First-principles data

MACE-MPA-0 (machine-learned potential) predicts that TlNO2 in P3121 (ε_biax = +1.2% in the (0001) plane) has an energy relative to the unstrained cell of 0.407 meV/atom and a mean in-plane stress, positive in tension of 0.293 GPa.